Simulation summary

Mg3TiAu4 [Pmmm] by r²SCAN → compression modulus 103 GPa
Zn7Mo6O24 [P-1] by r2SCAN+U → compression modulus 49 GPa
Sc4BSeS2 [I-4m2] by r²SCAN → compression modulus 97 GPa
ZrGe2O6 [P-31m] by r²SCAN → compression modulus 236 GPa
LaBi3 [Pm-3m] by r2SCAN+rVV10 → compression modulus 59 GPa
Sc2Co3Si5 [C2/c] by r²SCAN → compression modulus 161 GPa
Sc4TaN5 [Immm] by r²SCAN → compression modulus 242 GPa
EuPdP [P6_3/mmc] by r²SCAN → compression modulus 90 GPa
Mg4Rh2GaSi [P-6m2] by r²SCAN → compression modulus 93 GPa
LiEu3SiO4Cl3 [Pmna] by r²SCAN → compression modulus 49 GPa
BaLaCu2O5 [P4/mmm] by r²SCAN → compression modulus 137 GPa
LaCu2Zn3 [P6/mmm] by r²SCAN → compression modulus 93 GPa
H (hydrogen) [P6_3/mmc] by r2SCAN+rVV10 → compression modulus 1 GPa [experiment: H2 (solid, P63/mmc): bulk modulus 0.2 GPa (measurement temperature between 1 and 300 K)]
CeAu3Al7 [R-3c] by r²SCAN → compression modulus 107 GPa
KY3F10 [Fm-3m] by r²SCAN → compression modulus 94 GPa
As2Se3 (arsenic triselenide) [C2/m] by r2SCAN+rVV10 → compression modulus 28 GPa [experiment: As2Se3 (amorphous): bulk modulus 14.37 GPa (298 K, adiabatic)]
CH4N3Rb (rubidium guanidinate) [Pnma] by r2SCAN+rVV10 → compression modulus 28 GPa
SrCaCuSb2 [Cmc21] by r2SCAN+rVV10 → compression modulus 43 GPa
In3Se2S2 [C2/m] by r²SCAN → compression modulus 49 GPa
Zr4RhZn [P4/mmm] by r²SCAN → compression modulus 121 GPa
Sr2PdAs2 [C2/m] by r2SCAN+rVV10 → compression modulus 58 GPa
C6H18N2O10Te2V2 [P2_1/c] by r2SCAN+U+rVV10 → compression modulus 27 GPa
Y4IrTe2Se [P2/m] by r2SCAN+rVV10 → compression modulus 68 GPa
YInWO6 [P4_2nm] by r²SCAN → compression modulus 183 GPa